a model fitted to full electron-phonon transport (PBEsol, on bands fitted to HSE06's) run on Zn2CaAs2 (#164) finished: maximum n-type power factor = 26 μW/(cm K²)
a model fitted to full electron-phonon transport (PBEsol, on bands fitted to HSE06's) run on AlInCu2S4 (#82) finished: maximum n-type power factor = 7.7 μW/(cm K²)
a model fitted to full electron-phonon transport (PBEsol, on bands fitted to HSE06's) run on Al2SbAs (#115) finished: maximum n-type power factor = 16 μW/(cm K²)
a model fitted to full electron-phonon transport (PBEsol, on bands fitted to HSE06's) run on BeZnO2 (#122) finished: maximum n-type power factor = 5 μW/(cm K²)